## C6H18Cl4P2Si (P2_1/c)
r2SCAN+rVV10 results
V_zz at the Si nucleus: -4.44 ×10²¹ V/m²
asymmetry parameter of the electric field gradient at Si: 0.17
V_zz at the P nucleus: -4.20 ×10²¹ V/m²
asymmetry parameter of the electric field gradient at P: 0.01

## B2Mn5NiO10 (Pmc2_1)
r2SCAN+U results
V_zz at the Ni nucleus: -4.20 ×10²¹ V/m²
asymmetry parameter of the electric field gradient at Ni: 0.06
magnitude of e²qQ/h at the Ni site: 16.4 MHz
highest ν_NQR(Ni): 8.23 MHz

## Au4Ga3Sr2Zn (P-4m2)
r2SCAN meta-GGA results
V_zz at the Sr nucleus: 0.85 ×10²¹ V/m²
asymmetry parameter of the electric field gradient at Sr: 0.86
magnitude of e²qQ/h at the Sr site: 6.28 MHz
highest ν_NQR(Sr): 0.981 MHz
V_zz at the Zn nucleus: 2.63 ×10²¹ V/m²
asymmetry parameter of the electric field gradient at Zn: 0.00

## C16H10F8I2O3S (P-1)
r2SCAN+rVV10 results
V_zz at the S nucleus: -20.7 ×10²¹ V/m²
asymmetry parameter of the electric field gradient at S: 0.44
magnitude of e²qQ/h at the S site: 34.7 MHz
highest ν_NQR(S): 17.9 MHz

## MgSi(BO3)2 (R-3)
r2SCAN meta-GGA results
V_zz at the Mg nucleus: -0.82 ×10²¹ V/m²
asymmetry parameter of the electric field gradient at Mg: 0.00
magnitude of e²qQ/h at the Mg site: 3.96 MHz
highest ν_NQR(Mg): 1.19 MHz
V_zz at the Si nucleus: -0.087 ×10²¹ V/m²
asymmetry parameter of the electric field gradient at Si: 0.00

## Mg2Zn3Ga2 (C2/m)
r2SCAN meta-GGA results
V_zz at the Mg nucleus: -0.94 ×10²¹ V/m²
asymmetry parameter of the electric field gradient at Mg: 0.32
magnitude of e²qQ/h at the Mg site: 4.52 MHz
highest ν_NQR(Mg): 1.33 MHz
V_zz at the Ga nucleus: 3.42 ×10²¹ V/m²
asymmetry parameter of the electric field gradient at Ga: 0.66

## SrPd3Ge (Imma)
r2SCAN meta-GGA results
V_zz at the Sr nucleus: 1.30 ×10²¹ V/m²
asymmetry parameter of the electric field gradient at Sr: 0.16
magnitude of e²qQ/h at the Sr site: 9.58 MHz
highest ν_NQR(Sr): 1.59 MHz
V_zz at the Ge nucleus: -12.1 ×10²¹ V/m²
asymmetry parameter of the electric field gradient at Ge: 0.06

## AlInO6Te (P-31c)
r2SCAN meta-GGA results
V_zz at the In nucleus: -1.65 ×10²¹ V/m²
asymmetry parameter of the electric field gradient at In: 0.00
magnitude of e²qQ/h at the In site: 30.9 MHz
highest ν_NQR(In): 5.15 MHz
V_zz at the Al nucleus: 0.55 ×10²¹ V/m²
asymmetry parameter of the electric field gradient at Al: 0.00

## Li2TlPSe4 (I-42m)
r2SCAN+rVV10 results
V_zz at the Li nucleus: 0.128 ×10²¹ V/m²
asymmetry parameter of the electric field gradient at Li: 0.00
magnitude of e²qQ/h at the Li site: 0.124 MHz
highest ν_NQR(Li): 0.062 MHz
V_zz at the Tl nucleus: 1.31 ×10²¹ V/m²
asymmetry parameter of the electric field gradient at Tl: 0.00

## IrO5Y (C2/c)
r2SCAN meta-GGA results
V_zz at the Y nucleus: 8.64 ×10²¹ V/m²
asymmetry parameter of the electric field gradient at Y: 0.44

## C26H32N10NiS2 (P-1)
r2SCAN+rVV10 results
V_zz at the Ni nucleus: -2.38 ×10²¹ V/m²
asymmetry parameter of the electric field gradient at Ni: 0.99
magnitude of e²qQ/h at the Ni site: 9.33 MHz
highest ν_NQR(Ni): 5.37 MHz
V_zz at the S nucleus: 21.3 ×10²¹ V/m²
asymmetry parameter of the electric field gradient at S: 0.03

## Y5Si2Sb2 (Cmce)
r2SCAN+rVV10 results
V_zz at the Si nucleus: 2.73 ×10²¹ V/m²
asymmetry parameter of the electric field gradient at Si: 0.10
V_zz at the Sb nucleus: -3.12 ×10²¹ V/m²
asymmetry parameter of the electric field gradient at Sb: 0.85
magnitude of e²qQ/h at the Sb site: 41.0 MHz
highest ν_NQR(Sb): 11.1 MHz

## CLaMn2Si2Y (Cm)
r2SCAN meta-GGA results
V_zz at the C nucleus: -2.03 ×10²¹ V/m²
asymmetry parameter of the electric field gradient at C: 0.48

## HPaSeTe (R3m)
r2SCAN+rVV10 results
V_zz at the Te nucleus: -0.38 ×10²¹ V/m²
asymmetry parameter of the electric field gradient at Te: 0.00
V_zz at the Se nucleus: 2.49 ×10²¹ V/m²
asymmetry parameter of the electric field gradient at Se: 0.00

## Nb3W2Mo2 (P-1)
r2SCAN meta-GGA results
V_zz at the W nucleus: -4.16 ×10²¹ V/m²
asymmetry parameter of the electric field gradient at W: 0.80
V_zz at the Mo nucleus: 2.50 ×10²¹ V/m²
asymmetry parameter of the electric field gradient at Mo: 0.62
magnitude of e²qQ/h at the Mo site: 1.33 MHz
highest ν_NQR(Mo): 0.375 MHz

## BiPdSe3Y (Cmcm)
r2SCAN+rVV10 results
V_zz at the Y nucleus: -3.10 ×10²¹ V/m²
asymmetry parameter of the electric field gradient at Y: 0.84
V_zz at the Bi nucleus: 54.7 ×10²¹ V/m²
asymmetry parameter of the electric field gradient at Bi: 0.98
magnitude of e²qQ/h at the Bi site: 558 MHz
highest ν_NQR(Bi): 85.4 MHz

## EuIr2P2 (P3_221)
r2SCAN meta-GGA results
V_zz at the Eu nucleus: -6.55 ×10²¹ V/m²
asymmetry parameter of the electric field gradient at Eu: 0.80
magnitude of e²qQ/h at the Eu site: 143 MHz
highest ν_NQR(Eu): 39.1 MHz
V_zz at the P nucleus: -2.81 ×10²¹ V/m²
asymmetry parameter of the electric field gradient at P: 0.31

## Fe2NiRh (I4/mmm)
r2SCAN meta-GGA results
V_zz at the Fe nucleus: -0.51 ×10²¹ V/m²
asymmetry parameter of the electric field gradient at Fe: 0.00
V_zz at the Ni nucleus: -1.50 ×10²¹ V/m²
asymmetry parameter of the electric field gradient at Ni: 0.00
magnitude of e²qQ/h at the Ni site: 5.89 MHz
highest ν_NQR(Ni): 2.94 MHz

## AlF5Zn (C2/c)
r2SCAN meta-GGA results
V_zz at the Zn nucleus: -7.74 ×10²¹ V/m²
asymmetry parameter of the electric field gradient at Zn: 0.63
magnitude of e²qQ/h at the Zn site: 22.8 MHz
highest ν_NQR(Zn): 6.41 MHz
V_zz at the Al nucleus: 0.61 ×10²¹ V/m²
asymmetry parameter of the electric field gradient at Al: 0.55

## CaMgSc (P4/nmm)
r2SCAN meta-GGA results
V_zz at the Ca nucleus: -1.09 ×10²¹ V/m²
asymmetry parameter of the electric field gradient at Ca: 0.00
magnitude of e²qQ/h at the Ca site: 1.07 MHz
highest ν_NQR(Ca): 0.229 MHz
V_zz at the Sc nucleus: 1.76 ×10²¹ V/m²
asymmetry parameter of the electric field gradient at Sc: 0.00

## Br6Mn2V (C2/m)
r2SCAN+U+rVV10 results
V_zz at the Mn nucleus: 0.30 ×10²¹ V/m²
asymmetry parameter of the electric field gradient at Mn: 0.10
magnitude of e²qQ/h at the Mn site: 2.36 MHz
highest ν_NQR(Mn): 0.707 MHz
V_zz at the V nucleus: 0.30 ×10²¹ V/m²
asymmetry parameter of the electric field gradient at V: 0.07

## NbMn2Co3 (Cmmm)
r2SCAN meta-GGA results
V_zz at the Nb nucleus: -1.06 ×10²¹ V/m²
asymmetry parameter of the electric field gradient at Nb: 0.37
magnitude of e²qQ/h at the Nb site: 8.24 MHz
highest ν_NQR(Nb): 1.36 MHz

## Ba3CuIn (C2/m)
r2SCAN meta-GGA results
V_zz at the Cu nucleus: -4.29 ×10²¹ V/m²
asymmetry parameter of the electric field gradient at Cu: 0.95
magnitude of e²qQ/h at the Cu site: 22.8 MHz
highest ν_NQR(Cu): 13.0 MHz

## trirutile-type MnO6Sb2
r2SCAN+U results
V_zz at the Mn nucleus: 2.42 ×10²¹ V/m²
asymmetry parameter of the electric field gradient at Mn: 0.55
magnitude of e²qQ/h at the Mn site: 19.3 MHz
highest ν_NQR(Mn): 5.51 MHz
V_zz at the Sb nucleus: -3.73 ×10²¹ V/m²
asymmetry parameter of the electric field gradient at Sb: 0.23